| formula | symmetry | method | calculated absorption edge offset above E_g [eV] | direct absorption edge (α = 10 μm⁻¹) [eV] | direct-transition absorption coefficient α(589 nm) [per μm] | photovoltaic efficiency limit of a 0.5 μm film from direct optical transitions [%] |
|---|---|---|---|---|---|---|
| Rb4Th2(P2Se6)3 | P-1 | r2SCAN+rVV10 shifted to the HSE06 gap | 0.21 | 2.91 | 0.00 | 11.7 |
| K2Na2ZnAs2 | R-3m | r2SCAN+rVV10 shifted to the HSE06 gap | 0.65 | 2.78 | 3.4 | 16.4 |
| Ga2Te3 | P21/c | r2SCAN+rVV10 shifted to the HSE06 gap | 0.29 | 2.30 | 5.4 | 21.6 |
| PbCuPuS3 | P2_1/m | r2SCAN shifted to the HSE06 gap | 0.07 | 2.30 | 6.0 | 22.9 |